First-principles data

crystal	system	theory	remark	result
gaseous CoCl(C2H4)	name: chloro(ethylene)cobalt	ωB97M-V//ωB97X-D3(BJ)	not checked against measurements; spin-contaminated	adiabatic electron affinity EA_ad 0.84 eV
gaseous CoCl2(C2H4)	name: dichloro(ethylene)cobalt	CCSD(T)//ωB97X-D3(BJ)	not checked against measurements; spin-contaminated	adiabatic electron affinity EA_ad 2.58 eV; E(neutral) − E(anion) at the anion's equilibrium geometry 3.13 eV
gaseous PH2(SiH3)	name: (silyl)phosphine	CCSD(T)//ωB97X-D3(BJ)	not checked against measurements; the ion is at best metastable	adiabatic electron affinity EA_ad -0.63 eV; E(neutral) − E(anion) at the anion's equilibrium geometry 0.59 eV
gaseous Fe(C6H6)	name: (benzene)iron	r2SCAN-D4//ωB97X-D3(BJ)	not checked against measurements; a ground state's spin is unsure	adiabatic electron affinity EA_ad 0.62 eV; E(neutral) − E(anion) at the anion's equilibrium geometry 0.65 eV